When CdAg (No. 129) is calculated with rev-vdW-DF2, the computed band-gap energy is 0.00 eV. When CdAg (Pm-3m) is measured, the band gap is 0 eV (metallic, no gap).
When TaVIr2 (I-4m2) (on the lattice of TaCoIr2) is calculated with HSE06, the computed band-gap energy is 0.00 eV.
When CaZnSbH (No. 166) is calculated with LDA, the computed band-gap energy is 0.38 eV.
We ran HSE06 on InAl$_3$P$_2$SbAs (No. 38) (at p = 6 GPa) and found that its computed band-gap energy is 0.32 eV.
When NaLuO$_2$ (No. 194) is calculated with PBEsol, the computed band-gap energy is 3.40 eV.
We ran PBE0 on MgBeCd$_4$Se$_2$Te$_4$ (No. 5) and found that its computed band-gap energy is 2.38 eV.
When RbBiSeTe (No. 160) is calculated with mBEEF, the computed band-gap energy is 1.38 eV.
We ran PBE0 on ScAlSi$_2$O$_7$ (No. 5) and found that its computed band-gap energy is 7.36 eV.
We ran TM on Cd2GeS4 (I-42m) (on the lattice of Co2GeS4) and found that its computed band-gap energy is 1.97 eV.
We ran HSE06 on wurtzite ZnS (No. 186) (-1.2% strain applied along the [11$\bar{2}$0] axis) and found that its computed band-gap energy is 3.27 eV. In the lab, unstrained ZnS (2H, P63mc) shows a band gap of 3.91 eV (2 K, gap at Gamma).
When Be$_2$CdZnSe$_4$ (No. 160) is calculated with LDA, the computed band-gap energy is 1.43 eV.
We ran WC on L12 TiCo$_3$ (ε$_{biax}$ = +1.5% in the (001) plane) and found that its computed band-gap energy is 0.00 eV.
We ran DD-RSH-CAM on AgAlS$_2$ (No. 156) (ε$_{biax}$ = +1.5% in the (11$\bar{2}$0) plane) and found that its computed band-gap energy is 2.93 eV. When unstrained AgAlS2 (chalcopyrite, I-42d) is measured, the band gap is 3.13 eV.
We ran HSE06 on Ag4K3RbSe4 (I4mm, #107) and found that its computed band-gap energy is 1.37 eV.
When LaCuGa6 (P4/mmm) is calculated with HSE06, the computed band-gap energy is 0.00 eV.
We ran PBEsol on MgCd3S3Se (P3m1) (at 1 GPa) and found that its computed band-gap energy is 1.03 eV.
When half-Heusler LiCdP is calculated with DD-r²SCANH, the computed band-gap energy is 1.51 eV. Experiment gives it a band gap of 1.3 eV (half-Heusler).
When Pd$_3$Cu (No. 47) is calculated with HSE06, the computed band-gap energy is 0.00 eV.
When La$_2$InSi (No. 38) is calculated with HSE12, the computed band-gap energy is 0.00 eV.
We ran mBJ on Sn$_2$Ge$_3$SiN$_8$ (No. 160) and found that its computed band-gap energy is 2.54 eV.
We ran DD-r²SCANH on AuAlS$_2$ (No. 49) and found that its computed band-gap energy is 2.51 eV.
We ran HSE06 on Cs$_3$SeO$_4$H (No. 215) and found that its computed band-gap energy is 3.17 eV.
When Pb5S2Se2Te (R3m) is calculated with PBEsol, the computed band-gap energy is 0.27 eV.
When Ga$_2$SnTe$_4$ (No. 12) is calculated with HSE12s, the computed band-gap energy is 0.00 eV.